Within r2SCAN+rVV10, the (100) surface of Ba2GaBiP (P21/m) (ending in P over Ba) is found to have a mean in-plane tensile surface stress of 0.4 N/m.

A neutral missing La atom in LaNi₂AsN (Cmcm) (lanthanum chemical potential at its upper limit) was studied in r²SCAN, where its E_form equals 5.55 eV.